Simulation summary

G-phase Nb6Co16Ge7 / DFT-r2SCAN / largest sphere-integrated spin magnetic moment: 1.38 μ_B / min E(other magnetic orders) − min E(altermagnetic orders): -70 meV per magnetic atom
La6Zn5Al (Cmmm) / DFT-r2SCAN / L* value: 83 / CIELAB a*: -4 / color parameter b*: -1 / CIELAB chroma C*: 4